[DFT (r2SCAN)] CuHg2InS4 in I-4: ΔHf = -0.43 eV/atom
[r2SCAN+rVV10] InIBr in C2: shear modulus = 3 GPa, tensile modulus = 9 GPa
[hybrid DFT (HSE06)] Ta6Ba3Si4O26 in P-62m: calculated lowest direct bandgap = 4.65 eV
[DFT (r2SCAN)] bismuth selenite in Pnma, (110) slab: γ_surf = 0.31 J m-2
[DFT (r2SCAN)] BiDyBa2O6 in C2/m: density = 7.76 g/cm³, energy above the convex hull of competing phases = -92 meV/atom
[DD-r2SCANH with spin-orbit coupling] orthorhombic calcium metaplumbate: lowest direct band-to-band transition energy minus band gap in DD-r2SCANH = 0.00 eV
[r2SCAN+rVV10] ordered CuIn0.5Ga0.5S2 in I-42m: ΔHf = -0.68 eV/atom
[r2SCAN+rVV10] NbNi2Se3 in P21/m: net magnetic moment μ = 0.00 Bohr magnetons per atom
[DD-r2SCANH with spin-orbit coupling] InNaS2 in R-3m: calculated band gap Eg = 3.41 eV; vs observed: band gap 2.3 eV
[DFT (r2SCAN)] W2V2TaSi10 in I4/mmm: net magnetic moment μ = 0.00 Bohr magnetons per atom
[r2SCAN+rVV10] NbInSrBaO6 in F-43m: ΔHf = -2.95 eV/atom
[r2SCAN+rVV10] PaAs in Fm-3m, (100) slab: E_vac − EF = 3.25 eV